DFT results

Crystal, Symmetry, Theory, ρ [g cm⁻³], Average distance from each atom to its closest neighbor [Å], Unit-cell edge length a [Å], Unit-cell edge length c [Å], Average distance from the Sn site to its 4 nearest neighbors [Å]
SnSi6, R3m, DFT (PBE), 3.045, 2.404, 3.978, 68.58, 2.544